HSE06 gives the AlScO3 perovskite(100) surface (7.8 Å film) an ionization potential of 7.45 eV.
r2SCAN predicts that the Ga2InAsSb2(010) surface (Cm) (6.5 Å film) has an ionization potential of 4.89 eV.
PBEsol gives the (11-20) surface of CsLiTeCl6 (P312) (6.6 Å film) an ionization potential of 6.46 eV.
r2SCAN+D3(BJ) gives an isolated sheet of MoWS2Se2 (Pmc21) (2 layers) an ionization potential of 5.36 eV.
HSE06 predicts that the Pb4SSe2Te(110) surface (P4/mmm) (9.2 Å film) has an ionization potential of 4.49 eV.
r2SCAN predicts that the BiCa2F(100) surface (P21/c) (8.8 Å film) has an ionization potential of 3.19 eV.
r2SCAN gives the TlK2Br3(010) surface (Immm) (9.8 Å film) an ionization potential of 5.79 eV.
HSE12s gives a slab cut parallel to the (10-10) plane of Rb2O (about 14 Å thick, with Cs for the outermost Rb) an ionization potential of 2.39 eV.
optB86b-vdW gives the Al3P2Sb(010) surface (Imm2) (12.1 Å film) an ionization potential of 4.84 eV.
mTASK gives the Cd2MgS2Se(100) surface (Imm2) (10.4 Å film) an ionization potential of 6.27 eV.
PBEsol gives the ZnHg2S3(100) surface (Cmc21) (12.1 Å film) an ionization potential of 5.75 eV.
WC predicts that the Ag2KRbTe2(11-20) surface (P-3m1) (7.1 Å film) has an ionization potential of 4.18 eV.